| crystal | space group | method | result |
|---|---|---|---|
| monoclinic Li3Ni4SbO8 | C2/m, monoclinic | r2SCAN+rVV10 | stabilisation energy of non-collinear magnetic order with respect to the lowest-energy collinear order 0.0 meV per magnetic atom; stabilisation energy of non-collinear magnetic order at fixed crystal structure 0.0 meV per magnetic atom; energy lowering from the most stable planar or collinear to a non-coplanar spin structure 0.0 meV per magnetic atom; energy gain ΔE of the lowest spin order identified, collinear or noncollinear, vs. the candidate's own order 2.6 meV per magnetic atom; m_net per magnetic atom (spins free to rotate) 0.00 Bohr magnetons; magnetisation μ₀M with spins free to rotate 0.00 T |
| MnCo2Ga4 | P4/mmm | r2SCAN meta-GGA | stabilisation energy of non-collinear magnetic order with respect to the lowest-energy collinear order 0.0 meV per magnetic atom; stabilisation energy of non-collinear magnetic order at fixed crystal structure 0.0 meV per magnetic atom; energy lowering from the most stable planar or collinear to a non-coplanar spin structure 0.0 meV per magnetic atom; energy gain ΔE of the lowest spin order identified, collinear or noncollinear, vs. the candidate's own order 0.0 meV per magnetic atom; m_net per magnetic atom (spins free to rotate) 0.00 Bohr magnetons; magnetisation μ₀M with spins free to rotate 0.00 T |
| orthorhombic iron pernitride (FeN2) | Pnnm, orthorhombic | r2SCAN meta-GGA | stabilisation energy of non-collinear magnetic order with respect to the lowest-energy collinear order 0.0 meV per magnetic atom; stabilisation energy of non-collinear magnetic order at fixed crystal structure 0.0 meV per magnetic atom; energy lowering from the most stable planar or collinear to a non-coplanar spin structure 0.0 meV per magnetic atom; energy gain ΔE of the lowest spin order identified, collinear or noncollinear, vs. the candidate's own order 0.0 meV per magnetic atom; m_net per magnetic atom (spins free to rotate) 1.88 Bohr magnetons; magnetisation μ₀M with spins free to rotate 0.91 T |
| rhombohedral Ni3(O2)4 | R-3, rhombohedral | r2SCAN meta-GGA | stabilisation energy of non-collinear magnetic order with respect to the lowest-energy collinear order 5.2 meV per magnetic atom; stabilisation energy of non-collinear magnetic order at fixed crystal structure 5.2 meV per magnetic atom; energy lowering from the most stable planar or collinear to a non-coplanar spin structure 0.0 meV per magnetic atom; energy gain ΔE of the lowest spin order identified, collinear or noncollinear, vs. the candidate's own order 5.2 meV per magnetic atom; angle between the closest noncollinear magnetic moments 120 deg; m_net per magnetic atom (spins free to rotate) 0.00 Bohr magnetons |
| orthorhombic Mn3Al2Ge | Cmmm, orthorhombic | r2SCAN meta-GGA | stabilisation energy of non-collinear magnetic order with respect to the lowest-energy collinear order 36.5 meV per magnetic atom; stabilisation energy of non-collinear magnetic order at fixed crystal structure 32.7 meV per magnetic atom; energy lowering from the most stable planar or collinear to a non-coplanar spin structure 14.1 meV per magnetic atom; energy gain ΔE of the lowest spin order identified, collinear or noncollinear, vs. the candidate's own order 36.5 meV per magnetic atom; angle between the closest noncollinear magnetic moments 100 deg; m_net per magnetic atom (spins free to rotate) 0.00 Bohr magnetons |
| orthorhombic trinickel bis(arsenate) | - | r2SCAN+U | stabilisation energy of non-collinear magnetic order with respect to the lowest-energy collinear order 0.0 meV per magnetic atom; stabilisation energy of non-collinear magnetic order at fixed crystal structure 0.0 meV per magnetic atom; energy lowering from the most stable planar or collinear to a non-coplanar spin structure 0.0 meV per magnetic atom; energy gain ΔE of the lowest spin order identified, collinear or noncollinear, vs. the candidate's own order 1.6 meV per magnetic atom; m_net per magnetic atom (spins free to rotate) 0.00 Bohr magnetons; magnetisation μ₀M with spins free to rotate 0.00 T |
| monoclinic Ca2Mn3O8 | C2/m, monoclinic | r2SCAN meta-GGA | stabilisation energy of non-collinear magnetic order with respect to the lowest-energy collinear order 0.0 meV per magnetic atom; stabilisation energy of non-collinear magnetic order at fixed crystal structure 0.0 meV per magnetic atom; energy lowering from the most stable planar or collinear to a non-coplanar spin structure 0.0 meV per magnetic atom; energy gain ΔE of the lowest spin order identified, collinear or noncollinear, vs. the candidate's own order 0.0 meV per magnetic atom; m_net per magnetic atom (spins free to rotate) 0.00 Bohr magnetons; magnetisation μ₀M with spins free to rotate 0.00 T |
| rhombohedral Mn3WO6 | R-3, rhombohedral | r2SCAN+U | stabilisation energy of non-collinear magnetic order with respect to the lowest-energy collinear order 0.8 meV per magnetic atom; stabilisation energy of non-collinear magnetic order at fixed crystal structure 1.0 meV per magnetic atom; energy lowering from the most stable planar or collinear to a non-coplanar spin structure 0.0 meV per magnetic atom; energy gain ΔE of the lowest spin order identified, collinear or noncollinear, vs. the candidate's own order 1.5 meV per magnetic atom; angle between the closest noncollinear magnetic moments 120 deg; m_net per magnetic atom (spins free to rotate) 0.00 Bohr magnetons |
| Zr2Fe3Al | P63/mmc | r2SCAN meta-GGA | stabilisation energy of non-collinear magnetic order with respect to the lowest-energy collinear order 0.0 meV per magnetic atom; stabilisation energy of non-collinear magnetic order at fixed crystal structure 0.0 meV per magnetic atom; energy lowering from the most stable planar or collinear to a non-coplanar spin structure 0.0 meV per magnetic atom; energy gain ΔE of the lowest spin order identified, collinear or noncollinear, vs. the candidate's own order 0.0 meV per magnetic atom; m_net per magnetic atom (spins free to rotate) 0.00 Bohr magnetons; magnetisation μ₀M with spins free to rotate 0.00 T |